Calculated properties

When thermally activated (plasma-free) ALD of CoSi2 on CoSi2(111) with Si termination, half-cycles in the order Co(CH2CHCH2)(CO)3, SiH3CH3 (doses: 10 Pa for 2 s then 100 Pa for 10 s, with 5 s purges) is calculated with a mean-field microkinetic model on r2SCAN+rVV10//rev-vdW-DF2 (worse than guessing on published processes) (remark: this model missed its lab check; growth from the precursor alone may be false; the model has no sink for the precursor's carbon, so any that stays limits growth; no growth of CoSi2, with solid C favoured; that may be false, as this functional puts deposition too far uphill; not yet steady), the net number of Co atoms deposited per unit area per cycle at 200 °C is 0.12 atoms/nm² and the net number of Si atoms deposited per unit area per cycle at 200 °C is 0.00 atoms/nm².

We ran a mean-field microkinetic model on optB88-vdW//rev-vdW-DF2 (worse than guessing on published processes) on thermal ALD, film: CoSi, starting surface: CoSi(100), mixed Co/Si termination, pulse sequence: Co(CH2CHCH2)(CO)3, Si3H8 (doses: 10 Pa for 2 s then 100 Pa for 10 s, with 5 s purges) (remark: this model missed its lab check; growth from the precursor alone may be false; the model has no sink for the precursor's carbon, so any that stays limits growth; no growth of CoSi, with solid C favoured; that may be false, as this functional puts deposition too far uphill; not yet steady) and found that its net number of Co atoms deposited per unit area per cycle at 100 °C is 0.019 atoms/nm² and its net number of Si atoms deposited per unit area per cycle at 100 °C is 0.038 atoms/nm².